Simulation summary

PBEsol ΔSCF on r2SCAN+rVV10 geometries gives a surface Zr atom (bonded to 6 O, and to O of the adsorbate; 1.8 Å below the adsorbate-free surface's top heavy atom) beside intact adsorbed MoO2Cl2 on ZrO₂(-111) (monoclinic, hydroxylated, bridging OH at 4.5 nm⁻²) (coverage 0.75 per nm²) (remark: its lab check passed, but had no case like this; its calibration, in a metal, may not carry over; a bond of the surface opens; less sure for a transition metal in a compound) a core-level Zr 3d5/2 binding energy (from the vacuum level of the adsorbate-free surface, calibrated to one measured line) of 185.89 eV.
PBEsol ΔSCF on r2SCAN+rVV10 geometries predicts that a Zr atom (in ClZr; bonded to Cl, and to 3 O of the surface) of the adsorbed product of the step O-H* + (O)2ZrCl2* → (O)3ZrCl* + HCl (earlier: ZrCl4 binds at O-H and loses Cl as HCl, then the grafted group loses Cl as HCl to another O-H) on amorphous SiO2 with 4.1 OH per nm² (coverage 0.69 per nm²) (remark: its lab check passed, but had no case like this; one small patch, and a learned potential made the glass; the surface is metastable, as it has a lower form; its calibration, in a metal, may not carry over; the product may have lower forms; less sure for a transition metal in a compound) has a core-level Zr 3d5/2 binding energy (from the vacuum level of the adsorbate-free surface, calibrated to one measured line) of 188.11 eV.
HSE06 ΔSCF on r2SCAN+rVV10 geometries predicts that a Zr atom (in Cl2Zr; bonded to 2 Cl, and to 4 O of the surface) of the adsorbed product of the step O-H* + O-ZrCl3* → (O)2ZrCl2* + HCl (earlier: ZrCl4 binds at O-H and loses Cl as HCl) on hydroxylated α-Al₂O₃(0001) surface with 15.3 bridging OH groups per nm² (coverage 0.73 per nm²) (remark: its lab check passed, but had no case like this; its calibration, in a metal, may not carry over; the product may have lower forms; less sure for a transition metal in a compound) has a core-level Zr 3d5/2 binding energy (from the vacuum level of the adsorbate-free surface, calibrated to one measured line) of 185.79 eV.
PBEsol ΔSCF on r2SCAN+rVV10 geometries predicts that a Zr atom (in Cl3Zr; bonded to 3 Cl, and to 4 N of the surface) of the adsorbed product of the step N-H* + ZrCl4 → N-ZrCl3* + HCl on β-Si₃N₄ (0001) facet functionalized with NH₂ at 6.0/nm² and NH at 6.0/nm² (coverage 0.67 per nm²) (remark: its lab check passed, but had no case like this; its calibration, in a metal, may not carry over; the product may have lower forms; less sure, as electrons probably drifted into a level that the hole pulls down; less sure for a transition metal in a compound) has a core-level Zr 3d5/2 binding energy (from the vacuum level of the adsorbate-free surface, calibrated to one measured line) of 184.99 eV.